DFT results

Formula & Space group & Method & Remark & Energy of mixing from Ti and Ta in the P6/mmm structure [meV/atom] \\
\hline
Ta5Ti & P-6m2 & EAM (force field) & doubtful: the cell and its end members may not have kept one structure & 46.96 \\
Ta2Ti & P63/mmc & vdW-DF2 & doubtful: it includes the strain energy of another functional's geometry & -8.407 \\